First-principles data

[r2SCAN meta-GGA] single layer of NbOI₂-type NbOCl₂, at -2% strain along the halogen-bridged axis with the other axis held, relaxed from a polar start (remark: the same calculation in r2SCAN+rVV10 missed its lab check): polar displacement of the metals along the metal-oxygen chain axis = 0.134 Å
[DFT-LDA] single layer of NbOI₂-type NbOBr₂, initialized with a polar distortion and relaxed (remark: the same calculation in r2SCAN+rVV10 missed its lab check; it has no polar well): polar displacement of the metals along the metal-oxygen chain axis = 0.005 Å
[DFT-LDA] NbOI₂-type monolayer NbOI₂, initialized with a polar distortion and relaxed (remark: the same calculation in r2SCAN+rVV10 missed its lab check; it has no polar well): polar displacement of the metals along the metal-oxygen chain axis = 0.000 Å